Simulation summary

Compound	Case	Method	Remark	Normalized first moment of the O K-edge XAS (528 to 548 eV, 1 eV broadening, aligned to the measured ZnO peak), averaged across the 3 sites with bonds to 2 In and 2 Zn [eV]	E_centroid (O K-edge XAS, 528–548 eV, 1 eV broadening, calibrated to expt. ZnO peak, avg. of the 5 sites bonded to 1 In + 1 Ga + 1 Zn) [eV]	ΔE_onset at the O K absorption edge (same atom, with defect minus without), mean over 35 sites [eV]	Shift in the O K-edge onset energy relative to the same atom in the defect-free structure, lowest value among 35 sites [eV]	O K-edge XANES onset shift vs. the same atom without the defect (max of 35 sites) [eV]	1σ width of the distribution of O K-edge absorption onset shifts over 35 sites [eV]
InGaZnO4 (amorphous, low density, 5.24 g/cm³)	O atom (of those within 4 Å) whose 1s level changes most at an O vacancy (charge +2)	LAK with a full core hole on r2SCAN geometries	such values missed their lab check; a learned potential made the glass; some sites aren't minima in HSE06; most sites include a lasting rearrangement of the glass	538.30	538.33	-0.32	-2.09	0.74	0.65